Computed values

Q: What does HSE06 hybrid DFT give for monoclinic C10H12N2O4Zn (P2/c)?
A: The calculated band gap is 4.66 eV.

Task: estimate the HSE06 hybrid DFT result for V3S5 (P1).
Answer: calculated band gap 0.74 eV

Task: estimate the r2SCAN meta-GGA result for BaEuH2Br2 (P4mm).
Answer: calculated band gap 0.90 eV

Task: estimate the r2SCAN meta-GGA result for monoclinic Th2Mn2Si2C (C2/m).
Answer: calculated band gap 0.00 eV

Task: estimate the r2SCAN meta-GGA result for Y3Pt4In2 (C2/m).
Answer: calculated band gap 0.00 eV

Task: estimate the HSE06 hybrid DFT result for orthorhombic Mn2SnS4 (Imma).
Answer: calculated band gap 0.54 eV

Q: What does r2SCAN+U give for orthorhombic NaMnVO4 (Cmcm)?
A: The calculated band gap is 2.73 eV.

Q: What does HSE06 hybrid DFT give for triclinic Ag7AlF12 (P-1)?
A: The calculated band gap is 1.19 eV.

Q: What does r2SCAN+rVV10 give for NdI2Br (C2/m) (remark: 4f levels left out)?
A: The calculated band gap is 2.96 eV.

Task: estimate the HSE06 hybrid DFT result for rhombohedral NaAg2CrBr6 (R3).
Answer: calculated band gap 2.29 eV

Task: estimate the HSE06 hybrid DFT result for tetragonal TlBa2CuHgO5 (I4mm).
Answer: calculated band gap 0.61 eV

Q: What does HSE06 hybrid DFT give for trigonal Ba3Fe2AlO9 (P-3m1)?
A: The calculated band gap is 0.00 eV.

Task: estimate the HSE06 hybrid DFT result for monoclinic KLiSrBr4 (P2_1/m).
Answer: calculated band gap 5.36 eV

Task: estimate the r2SCAN meta-GGA result for tetragonal ScNi4Al8 (I4/mmm).
Answer: calculated band gap 0.00 eV

Task: estimate the GW (G0W0 from r2SCAN) result for Li4OsH6 (R-3c).
Answer: calculated band gap 4.68 eV

Task: estimate the HSE06 hybrid DFT result for orthorhombic RbBaAs (Pnma).
Answer: calculated band gap 1.66 eV

Q: What does HSE06 hybrid DFT give for Cm2Se2S (Cmcm)?
A: The calculated band gap is 0.97 eV.

Q: What does r2SCAN meta-GGA give for TlRhIO6 (P312)?
A: The calculated band gap is 0.00 eV.

Q: What does GW (G0W0 from r2SCAN) give for Bi4MgS7 (Cm)?
A: The calculated band gap is 1.85 eV.

Task: estimate the HSE06 hybrid DFT result for trigonal AgZnScCl6 (P-31c).
Answer: calculated band gap 4.43 eV

Q: What does HSE06 hybrid DFT give for monoclinic Cs2YP2S7 (C2)?
A: The calculated band gap is 3.30 eV.

Task: estimate the r2SCAN meta-GGA result for tetragonal HfMo2 (I4/mmm).
Answer: calculated band gap 0.00 eV
Experimentally, HfMo2 (Laves) has a band gap of 0 eV (a metal, no gap).

Task: estimate the HSE06 hybrid DFT result for LiGdO2 (Pnma).
Answer: calculated band gap 5.96 eV

Task: estimate the HSE06 hybrid DFT result for rhombohedral BaMg2(PO4)2 (R-3).
Answer: calculated band gap 7.48 eV